compound & symmetry & functional & result \\
\hline
monoclinic KCoMn₂Br₈ & P2/m, #10 & r²SCAN+U+rVV10 & μ_0M 0.21 T; spin polarization at the Fermi level 100 % \\
Cs2Cu3ZrF12 & R-3m & DFT-r2SCAN & μ_0M 0.039 T \\
tetragonal AcCoPH & P4/nmm, #129 & DFT-r2SCAN & μ_0M 0.13 T; spin polarization at the Fermi level 5 % \\
La3AmZr4O14 & R-3m & DFT-r2SCAN & μ_0M 0.22 T \\
tetragonal Rb₅Fe₃O₆ & I4̄2d, #122 & r²SCAN+U & μ_0M 0.13 T \\
tetragonal Mn2NiGa & I-4m2 & DFT-r2SCAN & μ_0M 0.14 T; spin polarization at the Fermi level -8 % \\
tetragonal Mn₂Ni₉Al & P4/mmm, #123 & DFT-r2SCAN & μ_0M 1.04 T; spin polarization at the Fermi level -22 % \\
rhombohedral RbTlV₂Cl₈ & R3̄, #148 & r²SCAN+U+rVV10 & μ_0M 0.13 T \\
monoclinic CaTiF₅ & C2/c, #15 & r²SCAN+U & μ_0M 0.11 T \\
CrHfSe4 & C2/m & r²SCAN+rVV10 & μ_0M 0.20 T; spin polarization at the Fermi level 52 % \\
AgCr2S4 & C2/m & DFT-r2SCAN & μ_0M 0.46 T; spin polarization at the Fermi level 70 % \\
tetragonal FePd₆Zn₂ & P4₂/mnm, #136 & DFT-r2SCAN & μ_0M 0.38 T; spin polarization at the Fermi level -12 % \\
Mg3MnPd12 & P4/mmm & DFT-r2SCAN & μ_0M 0.25 T; spin polarization at the Fermi level -15 % \\
tetragonal Sr₂CuRhO₆ & I4/m, #87 & DFT-r2SCAN & μ_0M 0.39 T; spin polarization at the Fermi level -100 % \\
monoclinic Ba₅SrGa₄ & C2/m, #12 & DFT-r2SCAN & μ_0M 0.035 T; spin polarization at the Fermi level 13 % \\
tetragonal LaScSn & P4/nmm, #129 & DFT-r2SCAN & μ_0M 0.25 T; spin polarization at the Fermi level 58 % \\
tetragonal NbMn₃Pd₁₂ & P4/mmm, #123 & DFT-r2SCAN & μ_0M 0.69 T; spin polarization at the Fermi level -38 % \\
RbPuTeBr2 & Cmcm & r²SCAN+rVV10 & μ_0M 0.31 T \\
BiNiO4 & I41md & r²SCAN+U & μ_0M 0.17 T \\
PuV3O9 & C2/c & r²SCAN+U & μ_0M 0.23 T \\
cubic TiCo₄In & F4̄3m, #216 & DFT-r2SCAN & μ_0M 0.92 T; spin polarization at the Fermi level -33 % \\
tetragonal Fe₅Rh₄Ir & P4/mmm, #123 & DFT-r2SCAN & μ_0M 1.92 T; spin polarization at the Fermi level -82 % \\
La4GeCBi & Cmcm & DFT-r2SCAN & μ_0M 0.020 T; spin polarization at the Fermi level 33 % \\
tetragonal Ti₅TaSb₂ & P4̄m2, #115 & DFT-r2SCAN & μ_0M 0.35 T; spin polarization at the Fermi level -11 % \\